| formula | system | functional | remark | bond distance of the new Mo-F bond in the final state [Å] | bond distance of the new Cl-Al bond in the final state [Å] |
|---|---|---|---|---|---|
| amorphous Al2O3 with 7.2 F per nm² | reaction MoCl5 → MoCl4* + Cl*, 1.11 nm² cell | r2SCAN+rVV10 | one patch of a glass that a learned potential made; the slab has a lower form | 2.11 | 2.24 |